Calculated properties

At the optB88-vdW level, Li2Ba2ZrSe4S in Cm, #8 (remark: doubtful: it includes the strain energy of another functional's geometry) shows a mixing enthalpy with respect to C2/m Li2Ba2ZrS5 and C2/m Li2Ba2ZrSe5 of 8.459 meV per atom. According to HSE06, Li2Ba2ZrSe3S2 in C2/m (remark: doubtful: it includes the strain energy of another functional's geometry) has a mixing enthalpy with respect to C2/m Li2Ba2ZrS5 and C2/m Li2Ba2ZrSe5 of 15.41 meV per atom.